DFT results

Task: estimate the r2SCAN+rVV10 result for a free-standing Hf0.5Zr0.5O2 slab (parent phase: non-polar orthorhombic Pbcn, orientation: (111), cation layers: 5) (indices based on a 4.9 × 5.7 × 5.2 Å unit cell, alternating Hf/Zr layers, 2 substitution(s) of 2 F for one O per 48 Å² on each side) (remark: not checked against measurements; the k-mesh can miss a band edge).
Answer: IE (higher-E_vac face) 9.02 eV, ionisation potential referenced to the lower of the two faces' vacuum levels 8.96 eV, electron affinity χ on the side with the higher vacuum level 3.96 eV, electron affinity χ at the face with the lower vacuum level 3.90 eV and theoretical E_gap (counting any surface states) 5.06 eV